formula, space group, method, result
LuNi4Sn, "Cmmm, No. 65", HSE06, bulk modulus 143 GPa
BaCd2, "P6/mmm, No. 191", PBEsol, calculated VBM–CBM gap 0.00 eV